{"compound": "Mo(CO)6 adsorbed on bare Al(111)", "system": "coverage 0.91 per nm², intact", "method": "r2SCAN+rVV10", "remark": "at best metastable, as a reacted form is lower in r2SCAN+rVV10", "energy cost of deforming the surface to its adsorbed geometry [eV]": 0.00, "adsorbate strain energy (distortion/interaction analysis) [eV]": 0.01, "interaction energy of the deformed adsorbate and surface [eV]": -0.37, "dispersion component of the adsorption energy from the nonlocal correlation functional [eV]": -0.29}
{"compound": "iridium", "space_group": "Fm-3m", "system": "atomic Cl adsorbate on the (111)-oriented surface, step-bound Cl* with 2 Ir of the edge row in its first shell, 1 Cl* per 8.1 Å of close-packed B step (triangular microfacet), unreconstructed vicinal (332), 12.5 Å terraces", "method": "PBEsol", "remark": "converged only to about 0.04 eV", "work function change relative to the clean surface [eV]": 0.02}
{"compound": "atomic W adsorbed on Si-terminated tetragonal WSi2(112) precovered with 4.8 CH per nm²", "system": "slab cell with a surface area of 1.24 nm²", "method": "RPBE//rev-vdW-DF2", "remark": "the same calculation in rev-vdW-DF2 missed its lab check on clean surfaces; the layer rearranges into a higher form than its reference, and a lower one may exist", "E_f vs. bulk W [eV]": 0.99, "coverage-induced change in adsorption energy from the clean surface (positive if weaker) [eV]": -0.32}
{"compound": "hexagonal lanthanum oxide", "system": "N on the O site, μ_tot(q = +4) = 1 μB, μ_tot(q = +3) = 2 μB, q = +4 in a metastable atomic configuration", "method": "DD-r2SCAN", "remark": "may be a broken-symmetry spin state; one charge is never the lowest (negative U); such values missed their lab check", "luminescence band width at 0 K for capture of an electron by the defect with charge +4 [eV]": 0.46}
{"compound": "gallium arsenide", "space_group": "F-43m", "system": "V_As at the As core of the Lomer edge dislocation, Burgers vector 1/2⟨110⟩, line along ⟨110⟩, glide plane (001), core structure: 5/7 ring, one defect per 16.0 Å of line", "method": "r2SCAN", "remark": "the crystal between the cell's cores is strongly sheared", "distance of the lowest-energy site from the dislocation core centre, charge state -1 [Å]": 1.9, "excess Voronoi volume of its most stable site in the clean dislocation core, for charge state -1 [%]": 4.2}
{"compound": "clean Si(111)-(2×2) adatom surface", "system": "band of the Si-Si stretch of SiH3 bonded to Si (mixed with the Si-Si stretch of SiH2 bonded to two Si; motion of the slab's own bonds; one mode per cell) at the reacting site after the step Si2H6(g) → Si2H5* + H* (at an adatom and the nearest rest atom (bare Si and bare Si)), 1.5 nm² per periodic cell", "method": "r2SCAN+rVV10", "remark": "the product may have lower forms", "contrib. of named motion to band [%]": 54}
{"compound": "Ga2S3 (monolayer, structure type α-In2Se3)", "system": "in a form with both metals fourfold, on its own relaxed lattice", "method": "PBEsol", "remark": "not checked against measurements", "energy relative to the polar form [meV per 5-atom cell]": 112.49}
{"compound": "otherwise H-covered 4H-SiC(000-1) with bilayer steps", "system": "reaction SiH2Cl* + H* → SiH2* + HCl(g) (elimination from an adsorbed fragment; the group's Cl leaves with the other site's H, and its Si atom bonds to that site) at an atom of a step's edge and a top atom bonded to it (Si-SiH2Cl and C-H), 2.62 nm² cell", "method": "rev-vdW-DF2//r2SCAN+rVV10", "remark": "not checked against measurements", "reaction energy including product desorption [eV]": 2.90, "E_rxn, adsorbed final state, no desorption [eV]": 2.61, "desorption energy of the gaseous product [eV]": 0.29}
{"compound": "α-cristobalite SiO2(101) with 4.9 single silanols per nm²", "system": "band of the skeletal bend at CH bonded to two C and Hf (mixed with the bend of CH bonded to two C and Hf; skeletal bend at Hf bonded to five C and three O; the higher in wavenumber of 2 such; 2 modes per cell) at the reacting site before the step O-Hf(C5H5)(OH)2* + H2O → O-Hf(OH)3* + CpH (earlier: HfCp(NMe2)3 binds at O-H and loses NMe2 as HNMe2, then H2O replaces the grafted group's NMe2 with OH, releasing HNMe2 (twice)), 1.6 nm² cell", "method": "PBEsol", "remark": "not checked against measurements", "per-cell infrared absorption intensity for light polarized normal to the surface [km/mol]": 0.1}
{"compound": "aqueous HF2⁻ attack on the Si-H bond of Si(SiH3)(OH)2-H, a cluster model of silicon, in the presence of NH4⁺", "system": "1 M pre-complexed etchant, +3 explicit H2O, associative route", "method": "ωB97M-V/C-PCM//B3LYP-D4", "remark": "this method missed its lab check", "Gibbs free energy barrier at 25 °C (largest rise from the reactants or any preceding minimum) [kJ/mol]": 66.9, "lg(k/s⁻¹) per bond from Eyring theory at 25 °C and c(preassociated etchant) = 1 mol/L": 1.1}
{"compound": "amorphous ternary oxide containing indium and zinc in a mole ratio of 2 to 1", "system": "In atom (neighbours O at 2.13, 2.14, 2.18, 2.23 and 2.24 Å; H at 1.95 Å; nearest metal Zn at 3.29 Å; 1.95 Å from the defect) at an O vacancy holding one H (charge -1; as H on metal; the missing O was bonded to 4 In; nearest metals In at 2.0 Å, In at 2.2 Å, In at 2.3 Å, In at 2.6 Å and Zn at 3.5 Å)", "method": "LAK on r2SCAN geometries", "remark": "such values missed their lab check, which had only other elements; a learned potential made the glass; it may ionize in a larger cell; metals trap two of the electrons, and in HSE06 such forms are almost never as stable as charge +1", "¹¹⁵In quadrupolar coupling constant C_Q [MHz]": -174, "EFG asymmetry parameter η": 0.72}
{"compound": "wurtzite ZnO", "space_group": "P63mc", "system": "Al on Zn's site next to Li on Zn's site, in its lowest form at each charge", "method": "r2SCAN", "remark": "not checked against measurements", "lowest eigenvalue of the elastic dipole tensor in charge state 0 (positive for lattice expansion) [eV]": -6.5, "intermediate eigenvalue of the elastic dipole tensor in charge state 0 (positive for lattice expansion) [eV]": -6.2, "largest eigenvalue of the defect force-dipole tensor at charge 0 (positive when the defect expands the lattice) [eV]": -6.1}
{"compound": "tantalum trialuminide", "space_group": "I4/mmm", "system": "D0₂₂ structure, compressive loading in the [110] direction, remaining stresses relaxed", "method": "r2SCAN", "ε_trans along [001] at ε_axial = −12% [%]": 2.2}
{"compound": "amorphous ternary oxide containing gallium and zinc in a mole ratio of 1 to 1", "system": "Zn atom (neighbours O at 1.94, 1.95 and 2.15 Å; H at 1.62 Å; nearest metal Zn at 2.78 Å; 1.62 Å from the defect) at an O vacancy with one H 2.2 Å away (charge -1; as H on metal; the missing O was bonded to 2 Ga and 2 Zn; the metals nearest to the vacant site are Ga at 1.4 Å, Ga at 1.6 Å, Zn at 2.1 Å, Zn at 2.6 Å and Zn at 2.7 Å)", "method": "LAK ΔSCF on r2SCAN geometries", "remark": "not checked against measurements; a learned potential made the glass; metals trap two of the electrons; without the cell's charged background, about 0.2 eV higher per unit of positive charge", "core-electron binding energy shift ΔCEBE of Zn 2p from the Zn mean in the defect-free film [eV]": -0.20}
{"compound": "initially bare monoclinic HfO2(-111), then modified (O replaced by S: 6.9 per nm²)", "system": "recoil ejection of HfS from the surface, kick along the outward normal to the group HfS as a whole with ligands that it shared with its neighbours, which has 4 Hf-S and 1 S-Hf bonds to the surface and whose Hf lies 1.21 Å below the highest atom, 1.31 nm² cell at 0 K, one trajectory after a recoil of 16.34 eV, the departing fragment being the kicked atoms with any ligands that hung on them, less any that have broken away", "method": "r2SCAN molecular dynamics", "kinetic energy of the departing fragment along the surface normal at t = 14.63 fs [eV]": 14.74, "kinetic energy of the departing fragment along the surface normal at t = 29.33 fs [eV]": 12.76, "kinetic energy of the departing fragment along the surface normal at t = 44.66 fs [eV]": 11.21, "kinetic energy of the departing fragment along the surface normal at t = 58.15 fs [eV]": 9.99, "kinetic energy of the departing fragment along the surface normal at t = 75.43 fs [eV]": 8.38, "kinetic energy of the departing fragment along the surface normal at t = 96.43 fs [eV]": 6.10}
{"compound": "a-InGaZnO4", "system": "O atom (bonded to 2 In, 1 Ga and 1 Zn; 2.65 Å from the defect) at an O vacancy holding one H (charge -1; as H on metal; the missing O was bonded to 1 Ga and 3 Zn; nearest metals Zn at 1.6 Å, Zn at 1.8 Å, Ga at 1.9 Å, Zn at 2.0 Å and In at 3.4 Å)", "method": "r2SCAN", "remark": "such values missed their lab check; a learned potential made the glass; metals trap two of the electrons, and in HSE06 such forms are almost never as stable as charge +1", "¹⁷O quadrupole coupling constant (C_Q) [MHz]": 1.72, "EFG asymmetry parameter η": 0.42}
{"compound": "HZO", "space_group": "Pc", "system": "H in an interstitial position neighboring La on the Hf site, polar orthorhombic phase, Hf and Zr in alternate (001) planes, charge -1, spin 1/2, about C1 symmetry, nucleus: Zr with 7 O at 2.03 to 2.30 Å, 3.53 Å from the atom with the most spin", "method": "DD-PBE0 on HSE06 geometries", "remark": "hardly checked against measurements for such a metal; this charge is never the stable one; the orbital term is left out, and may be large; the isotropic part lacks core polarization", "⁹¹Zr anisotropic hyperfine coupling constant b (A∥ = a + 2b) [MHz]": -0.70}
{"compound": "polar orthorhombic HfO2 whose cation sites are 6.25% Y and 6.25% Gd, with 3.12% of the O sites vacant to compensate", "system": "fully relaxed, one Hf28Y2Gd2O62 SQS, uniform shift-across (SA) switching path through Pbcm, O passing through the cation planes", "method": "LDA", "remark": "not checked against measurements", "energy barrier to polarisation reversal, ΔEb [meV per formula unit]": 177.1, "energy of the switched state relative to the initial state, with the dopant sites unchanged [meV per formula unit]": 21.1, "½ΔP on switching, c-axis component [μC cm⁻²]": 70.3}
{"compound": "V_As defect in the interface region of Al2O3 on In0.5Ga0.5As(110)", "system": "9.1 Å into the In0.5Ga0.5As from interface 2, the lower (110) face of In0.5Ga0.5As against Al2O3, at a site bonded to 2 Ga + 2 In, Fermi level at the VBM of In0.5Ga0.5As, against grey As", "method": "HISS", "remark": "one site in one model; the defect moves or rebonds away from this site; not checked against measurements", "E_form(q = -3) [eV]": 6.84}
{"compound": "Ru2Al3", "space_group": "I4/mmm", "system": "Br at a vacancy trap on the Al sublattice, lowest-energy Al site, Br coordinated by 5 Ru and 5 Al", "method": "PBEsol on rescaled r2SCAN geometries", "remark": "not checked against measurements; the small cell strains the interstitial, raising its energy", "vacancy trapping energy of interstitial bromine neglecting zero-point energy (positive when trapping is favorable) [eV]": 6.13, "trapping energy of interstitial bromine at the vacancy (positive if trapping is favourable, including r2SCAN zero-point energy) [eV]": 6.13}
{"compound": "amorphous ternary oxide containing gallium and zinc in a mole ratio of 2 to 1", "system": "O atom (bonded to 2 Ga and 1 Zn at 1.81 to 2.01 Å), non-defective cell, melt-quench realization 3", "method": "r2SCAN with semicore states", "remark": "such values missed their lab check; a learned potential made the glass", "¹⁷O quadrupole coupling constant (C_Q) [MHz]": 5.57}
{"compound": "(0001) surface of β-Si3N4 bearing 6.0 NH2 and 6.0 NH per square nanometer", "system": "band of the antisymmetric C-H stretch of CH3 bonded to N (the higher in wavenumber of 2 such; 2 modes per cell) at the reacting site before the step N-Hf(NH2)(NMe2)2* + NH3 → N-Hf(NH2)2(NMe2)* + HNMe2 (earlier: Hf(NMe2)4 binds at N-H and loses NMe2 as HNMe2, then NH3 replaces the grafted group's NMe2 with NH2, releasing HNMe2), 1.5 nm² per periodic cell", "method": "PBEsol", "remark": "not checked against measurements", "per-cell infrared absorption intensity for light polarized normal to the surface [km/mol]": 2.1}
{"compound": "one V atom on free-standing monolayer 1H-MoTe2 with O in place of one Te of the upper face", "method": "RPBE on r2SCAN+rVV10 geometries", "remark": "not checked against measurements", "Eb for penetration through the sheet, from the most stable site [eV]": 2.41}
{"compound": "rutile SnO2(110) fluorinated to a coverage of 9.3 F atoms/nm²", "system": "reaction Sn* + 4 F* + 2 CH3CN(g) → Sn vacancy + SnF4(CH3CN)2(g) at a top Sn atom (originally bonded to 5 O and 1 F), 1.29 nm² slab cell", "method": "RPBE//r2SCAN+rVV10", "remark": "not checked against measurements; sensitive to the slab's thickness", "overall reaction energy, normalized per atom removed [eV]": 2.02}
{"compound": "the reaction Rh(CH2CHCH2)(CO)2* + O* → Rh(CO)2* + CH2CH(CH2)O* on Rh(211) precovered with 7.5 O per nm²", "system": "1.07 nm² cell", "method": "rev-vdW-DF2", "remark": "this method missed its lab check on clean surfaces' barriers; the layer rearranges into a higher form than its reference, and a lower one may exist; the barrier may be too low, as DFT didn't follow the whole path; DFT didn't follow the whole path", "Ea relative to separately adsorbed reactants [eV]": 1.62}
{"compound": "polar orthorhombic (Pca21) ZrO2 with Ge on 6.25% of the cation sites and Sn on 6.25% of the cation sites", "system": "fully relaxed, one Zr28Ge2Sn2O64 special quasirandom structure (SQS), single-domain, x_1 along the long axis and x_3 along P, with P referenced to fluorite", "method": "r2SCAN+rVV10", "remark": "not checked against measurements", "d33,f (clamped film, along c) [pm/V]": -7.84}
{"compound": "gaseous WF5(NHtBu)", "system": "name: (tert-butylamido)pentafluorotungsten", "method": "G0W0@ωB97X-D3(BJ)//ωB97X-D3(BJ)", "remark": "not checked against measurements", "vertical ionization energy from occupied level 1 (counted from the HOMO, degenerate levels as one) [eV]": 10.7, "vertical ionization energy from occupied level 2 (counted from the HOMO, degenerate levels as one) [eV]": 12.4, "vertical ionization energy from occupied level 3 (counted from the HOMO, degenerate levels as one) [eV]": 13.0, "vertical ionization energy from occupied level 4 (counted from the HOMO, degenerate levels as one) [eV]": 13.3, "vertical ionization energy from occupied level 5 (counted from the HOMO, degenerate levels as one) [eV]": 13.8, "vertical ionization energy from occupied level 6 (counted from the HOMO, degenerate levels as one) [eV]": 14.0}
{"compound": "a-Ga2O3", "system": "O atom (neighbours Ga at 1.81 Å (which has 4 O), Ga at 1.82 Å (5 O), Ga at 2.09 Å (6 O)), undefected host, quenched structure no. 8, broadening width 1 eV, energies corrected to reproduce the experimental peak in ZnO", "method": "LAK with a full core hole on r2SCAN geometries", "remark": "not checked against measurements; a learned potential made the glass", "O K-edge XANES peak height (absolute cross section, peak 1 of 3) [Mb]": 1.07, "O K-edge absorption cross section at the 2nd of 3 peaks [Mb]": 0.66, "peak absorption cross section σ_peak at the oxygen K edge (3rd peak out of 3) [Mb]": 0.61}
{"compound": "the transition state of the gas-phase protolysis RuHCl3 + H2 → RuH2Cl2 + HCl", "system": "singlet path", "method": "ωB97X-D3(BJ)", "magnitude of the imaginary vibrational frequency [cm⁻¹]": 401, "additional inter-reactant Ru–H bond distance [Å]": 1.65, "order of the additional ruthenium-hydrogen bond between the two reacting species from Mayer analysis": 0.52, "additional inter-reactant H–H bond distance [Å]": 0.99, "Mayer bond order of the additional H–H bond between the two reactants": 0.39, "Hirshfeld partial charge summed over the first reactant's atoms [e]": -0.09}
{"compound": "diffusion of the F interstitial or interstitialcy along the Σ5 (310)[001] symmetric tilt grain boundary in rock-salt TiN", "method": "PBEsol", "remark": "not checked against measurements; may depend on the cell's width", "migration barrier Em, [1-30] direction [eV]": 2.79, "lowest-direction migration energy relative to bulk [eV]": 1.07, "migration barrier in the easiest direction minus the bulk's, plus the segregation energy [eV]": -4.15}
{"compound": "interstitial H near the interface of SiO2 on Si0.5Ge0.5(001) strained to Si", "system": "0.9 Å into the amorphous SiO2 from interface 2, bonded to 1 O at charge +1, bonded to 1 Si at charge -1, Fermi level at the VBM of Si0.5Ge0.5, against H2 molecules", "method": "HSE06", "remark": "one site in one model; its rebonding leaves an atom further out short of a bond; not checked against measurements", "E_form(q = 0) [eV]": 1.32}
{"compound": "Ru", "space_group": "P63/mmc", "system": "Mo-F pair (Mo on Ru's site and F off-centre on a vacant Ru site), 96-site supercell, 2.08 Å apart, on lattice sites 2.65 Å apart, sharing 2 host neighbours, F beside 2 Ru", "method": "PBEsol on rescaled r2SCAN geometries", "remark": "the same calculation in r2SCAN missed its lab check on indium's pairs in Cu and Ag; may include binding to the vacancy beside F; the interaction reaches far, so further shells and periodic images may matter", "Eb (positive if bound) [eV]": 0.447}